Simulation summary

With DFT (PBEsol), we obtain for Ru3Nb2Y (P4/mmm) a bulk modulus B0 of 168 GPa. With HSE12s, we obtain for AlLiIrZr (F-43m) a bulk modulus B0 of 151 GPa. With DFT (PBEsol), we obtain for AlNb2HfC4 (Pmmm) a bulk modulus B0 of 273 GPa. With SevenNet-0 (machine-learned potential), we obtain for RhMnSrAs2 (F222) a bulk modulus B0 of 51 GPa.